Simulation summary

r2SCAN-D4//ωB97X-D3(BJ) run on gas-phase dissociation Ti(allyl)Cl3 → TiCl3 + allyl (remark: not checked against measurements) finished: dissociation energy at 0 K = 1.84 eV